r2SCAN gives the SnGeO4(001) surface [P2/c] (10.1 Å film) a conduction band minimum below the vacuum level of 6.58 eV.
PBEsol gives the (001) surface of MgC2 [I4/mmm] (11.2 Å film) (remark: doubtful: the cells may differ in a second way, such as a distortion that only some of them made, so their differences needn't come from the stated change) a conduction band minimum below the vacuum level of 4.59 eV.
LDA gives a two-dimensional (2D) nanosheet of HfZrTiS6 [R3] (1 layer) a conduction band minimum below the vacuum level of 5.64 eV.
PBEsol gives a film with its surfaces parallel to the (11-20) planes of TlBiTe2 (about 11 Å thick, with Sc for the outermost Bi) a conduction band minimum below the vacuum level of 4.11 eV.
PBE+D3(BJ) predicts that a two-dimensional (2D) nanosheet of WMoSe4 [Pmma] (1 layer) has a conduction band minimum below the vacuum level of 3.67 eV.
PBEsol gives a film with its surfaces parallel to the (100) planes of InGaAs2 (about 12 Å thick ({11-20} on the underlying hexagonal axes), with Sb for the outermost As) a conduction band minimum below the vacuum level of 3.97 eV.
PBE gives the Cd2HgZn2S5(11-20) surface [R3m] (4.1 Å film) a conduction band minimum below the vacuum level of 3.98 eV.
HSE03 gives the CuH(10-10) surface [P6_3mc] (12.2 Å film) a conduction band minimum below the vacuum level of 3.77 eV.
HSE06 gives the wurtzite CuCl(11-20) surface (9.3 Å film) a conduction band minimum below the vacuum level of 3.42 eV.
revPBE+D3 gives a two-dimensional (2D) nanosheet of Ga4Te2SeS (remark: doubtful) a conduction band minimum below the vacuum level of 3.39 eV.
r2SCAN predicts that the α-Bi(0001) surface (3.9 Å film) has a conduction band minimum below the vacuum level of 4.10 eV.
r2SCAN predicts that the Al5GaSb6(010) surface [Cm] (6.6 Å film) has a conduction band minimum below the vacuum level of 4.78 eV.